DFT results

Task: estimate the HSE result for the (11-20) surface of KZnP [P63/mmc] (4.0 Å film).
Answer: mean distance to the closest neighbouring atom 2.525 Å, distance between the top and bottom atomic planes of the slab 4.158 Å and minimum distance between any two atoms 2.220 Å

Task: estimate the DD-r2SCANH result for Cd substituting for Sc (site 1 of 4) in Sc4HfTiO10 [Cm] (1 in 12).
Answer: theoretical HOMO-LUMO energy gap ΔE<sub>HL</sub> 3.138 eV, total spin magnetic moment of the cell 1 Bohr magnetons and largest local spin magnetic moment μ<sub>spin</sub> 0.587 Bohr magnetons